We ran rev-vdW-DF2 on MoH(CO)2* → MoH(CO)* + CO* on Mo(110) (remark: this method puts whole depositions too far uphill) and found that its energy of reaction with all species adsorbed separately is 0.36 eV. When an O atom (in AlCl3HHfO2; bonded to Al and Hf) of the adsorbed product of the step Al-O-H* + HfCl4 → Al-O-HfCl3* + HCl (earlier: AlMe3 monomer binds at O-H and loses Me as CH4, then H2O replaces the grafted group's Me with OH, releasing CH4 (twice)) on silanol-terminated SiO2 (α-cristobalite, (101) face) with 4.9 single ≡Si–OH sites per nm² (coverage 0.61 per nm²) is calculated with HSE06 ΔSCF on r2SCAN+rVV10 geometries (remark: not checked against measurements; the product may have lower forms), the XPS chemical shift of O 1s vs. O bonded to 2 H in H2O(g) is -3.36 eV. We ran r2SCAN+rVV10 with PBEsol's Born charges and ε∞ on rutile TiO2 with 1 Ti replaced by Nd and 1 interstitial hydrogen in a supercell of 8 formula units (lowest arrangement found, stress-free, space group P1, the ideal rutile cell's axes a ≤ b, single domain at 0 K and fixed strain) (remark: this method missed its lab check; the rutile cell is partly reconstructed; the cell is polar, so this may be a frozen ferroelectric's response; undoped rutile TiO2 comes out much too soft) and found that its large-signal permittivity along c over ±1 MV/cm is 56.1, its dielectric polarization induced by a c-axis bias of 1 MV/cm of the stiffer polarity is 4.87 μC/cm2, its stored energy per unit volume at 1 MV/cm applied along c in the stiffer sense is 2.41 J/cm³, its electric polarisation induced by a 1 MV/cm field in the more polarisable sense of the c axis is 4.89 μC/cm2 and its stored energy density at 1 MV/cm along c (softer field polarity) is 2.43 J/cm³. When a recoiling O atom in HfO2 (monoclinic baddeleyite structure, axes a < b < c, β = 99°, bonded to 3 Hf, 192-atom cell at 0 K, kicked about 3° off the line of one of its bonds, away from that neighbour, 33° from pointing at a bonded neighbour, 112° from the c axis, on a line that passes 1.0 Å from the O atom 2.3 Å ahead, one trajectory after a recoil of 29.7 eV) is calculated with PBEsol on r2SCAN geometries (remark: not checked against measurements), the highest potential energy of any trajectory frame, referenced to the ideal crystal is 20.46 eV. We ran ωB97M-V//ωB97X-D3(BJ) on the gas-phase dissociation MoCl(PMe3)⁺ → MoCl + PMe3⁺ (remark: not checked against measurements) and found that its dissociation energy D_0 is 2.97 eV. We ran PBEsol on HSE06 geometries on the H-N pair (H_i–N_C) in 4H-SiC (#186) (4H polytype, charge +1, spin 1/2, on the quasi-cubic site of C, about Cs symmetry, nucleus: Si with 4 C at 1.88 to 1.90 Å, 3.94 Å from the atom with the most spin, mean of 2 alike) (remark: this charge is never the stable one) and found that its spin density integrated over the atom's Voronoi cell is 0.021 electrons. When the reaction CH* → C* + H* on Si/Ti-terminated C54-TiSi2(131) (axes a < b < c) is calculated with rev-vdW-DF2 (remark: not checked against measurements; the surface itself rearranges), the energy of reaction with all species adsorbed separately is 0.74 eV. When a Zn atom (bonded to 5 O at 1.97 to 2.38 Å) in a-In–Ga–Zn–O with cation ratio In:Ga:Zn = 1:1:2 (defect-free, quenched sample 5) is calculated with HSE06 on r2SCAN geometries (remark: such values missed their lab check; a learned potential made the glass), the zinc-67 quadrupolar coupling C_Q is -12.2 MHz. We ran optB88-vdW//rev-vdW-DF2 on the reaction Ta(CH3O)2* → Ta(CH3O)* + CH3O* on Al-terminated Al3Ta(110) (remark: the same calculation in rev-vdW-DF2 missed its lab check; the saddle has no imaginary mode on a rigid slab; an earlier saddle may be higher) and found that its forward barrier Ea,fwd, referenced to the adsorbed reactant is 0.61 eV. We ran HSE06 on r2SCAN geometries on an O vacancy (charge +1; the missing O was bonded to 3 Ga; nearest metals Ga at 1.8 Å, Ga at 1.9 Å, Ga at 2.2 Å, Ga at 3.4 Å and Ga at 3.5 Å) in Ga2O3 in the amorphous state (remark: not checked against measurements; a learned potential made the glass; this form is never the stable one in HSE06) and found that its square root of the second central moment of the full EPR spectrum due to In, Ga and H hyperfine interactions is 101.2 mT, its rms EPR linewidth ΔB_rms (whole pattern, In, Ga and H hyperfine structure, top-contributing nucleus left out) is 7.5 mT and its participation ratio (PR) of the spin density as a fraction of a roughly 180-atom cell is 0.025. When the reaction WOCl4 → WOCl3* + Cl* (with one of the surface's O pulled off it and onto the W in the product's settled form) on amorphous Al2O3 surface with an OH density of 7.2 nm⁻² (1.11 nm² cell, gas at 10 Pa) is calculated with transition-state theory on HSE06-D3(BJ)//r2SCAN+rVV10 (remark: r2SCAN+rVV10 missed its lab check on sticking probabilities; a higher saddle may lie on the way; includes a surface proton's move; one patch of a glass that a learned potential made; other bonds change too; the slab has a lower form; with estimated vibrations), the log10 of the surface reaction rate constant relative to the adsorbed state, k in s⁻¹, T = 250 °C is 6.6. When O3(ad) → O2(ad) + O(ad) on Cp/Ru(0001) (Cp precoverage 1.9 × 10¹⁴ cm⁻²) (1.59 nm² cell) is calculated with r2SCAN+rVV10//rev-vdW-DF2 (remark: the same calculation in rev-vdW-DF2 missed its lab check on clean surfaces' barriers; no saddle, as the path falls straight to the products; a reactant or product has no intact minimum), the peak energy of the proposed reaction pathway with respect to the gaseous reactant is -4.17 eV. We ran PBE0-D3(BJ)//ωB97X-D3(BJ) on the silyl-transfer reaction SiH3Cl + SiH4 → Si2H6 + HCl in the gas phase (remark: not checked against measurements) and found that its activation enthalpy at 298 K relative to the separated reactants on the singlet surface is 214.9 kJ mol⁻¹. When the (22-45)-twin boundary in WC-prototype MoP is calculated with RPBE (remark: not checked against measurements), the GB energy is 1.672 J/m2. We ran r2SCAN on Ge:C (Fd-3m, [C] = 2.0×10²⁰ cm⁻³, 0.463% of Ge sites) (periodic array of neutral dopants, at the undoped r2SCAN lattice) (remark: not checked against measurements) and found that its calculated change in Eg due only to the lattice strain from the dopants is 0.018 eV. When the reaction CH3* + H* → CH4(g) (recombinative desorption) at two bonded surface atoms (Si-CH3 and Si-H) on otherwise hydrogen-terminated Si(110) surface (1.25 nm² cell) is calculated with HSE06-D3(BJ)//r2SCAN+rVV10 with a CCSD(T) cluster correction (remark: not checked against measurements), the ΔE to the non-interacting products (reaction energy) is 1.95 eV, the reaction energy to the adsorbed products, before desorption is 1.79 eV and the desorption energy of the gaseous product is 0.16 eV. We ran r2SCAN+rVV10 on brookite TiO2 with 1 substitutional Mg_Ti and 1 V_O in 8 formula units (lowest arrangement found, stress-free, space group P1) (remark: not checked against measurements; the brookite cell's phonons weren't tested) and found that its mean bond distance around Mg is 2.062 angstrom, its ECoN(Mg) is 5.9, its mean bond distance around Ti is 1.904 angstrom and its ECoN(Ti) is 5. We ran r2SCAN on an O atom (bonded to 2 In, 1 Ga and 1 Zn at 1.85 to 2.22 Å) in amorphous InGaZnO4 (cooled at 3 K/ps) (defect-free, quenched sample 4) (remark: such values missed their lab check; a learned potential made the glass) and found that its ¹⁷O quadrupole coupling constant (C_Q) is -2.49 MHz and its electric field gradient asymmetry parameter is 0.47. When SiH4 adsorbed on bare zinc-blende ZnS(110) (coverage 0.82 per nm², intact) is calculated with r2SCAN+rVV10, the Bader net charge on the adsorbed molecule or its fragments is 0.03 e and the adsorption-induced vacuum level shift is -0.29 eV. We ran transition-state theory on optB88-vdW//r2SCAN+rVV10 on tricarbonyl(cycloheptatriene)molybdenum adsorbed on a full inhibitor layer of acetic acid (bound by AcOH → C2H3O2* + ½ H2; 5.6 per nm²), less one molecule per cell, on bare TiN(100) (1.78 nm² cell) (remark: not checked against measurements; with estimated vibrations) and found that its molecular desorption activation energy from the local Arrhenius slope at 250 °C is 1.27 eV, its log10 of the molecular desorption rate constant in s⁻¹ at 150 °C is 5.0, its log10 of the molecular desorption rate constant in s⁻¹ at 250 °C is 7.9 and its log10 of the molecular desorption rate constant in s⁻¹ at 350 °C is 9.9. We ran CCSD(T)//ωB97X-D3(BJ) on gaseous Nb(NtBu)H (name: (tert-butylimido)hydridoniobium) (remark: not checked against measurements) and found that its ionization energy without geometry relaxation is 6.59 eV, its adiabatic ionisation energy is 6.54 eV and its vertical electron affinity is 0.77 eV. We ran PBEsol on rescaled r2SCAN geometries on a suspended 0.64 nm diameter [111]-oriented nanowire of cubic RhSi (#198) (20 atoms per repeat, as Rh10Si10) (remark: this method missed its lab check on elements' work functions; counted from a Fermi level inside its gap) and found that its WF is 4.53 eV. When an O atom (bonded to 4 In; to 3 In without the defect; 3.36 Å from the defect) at interstitial H (charge -1; as a hydroxyl; nearest metals In at 2.7 Å, In at 2.8 Å, In at 2.9 Å, Ga at 2.9 Å and Zn at 3.1 Å) in a-In–Ga–Zn–O with cation ratio In:Ga:Zn = 3:1:1 is calculated with HSE06 on r2SCAN geometries (remark: such values missed their lab check; a learned potential made the glass; it may ionize in a larger cell; metals trap two of the electrons, and in HSE06 such forms are almost never as stable as charge +1; includes a lasting rearrangement of the glass), the ¹⁷O quadrupole coupling constant (C_Q) is -2.19 MHz. We ran r2SCAN-D4//ωB97X-D3(BJ) on gaseous Co(allyl)(CO)3 (name: (allyl)tricarbonylcobalt) (remark: not checked against measurements; the double hybrid and the other functionals disagree) and found that its ionization energy without geometry relaxation is 7.91 eV, its adiabatic ionisation energy is 7.49 eV and its adiabatic EA with rearrangement of the anion is 0.98 eV.